Calculated properties

compound	space group	case	functional	calculated minimum direct band gap [eV]
LT-GePtTi	-	+1.5% uniaxial strain along [110], other dimensions held	B1WC	2.621
BrI₂K₂Na	Immm, no. 71	-	HSE12	5.241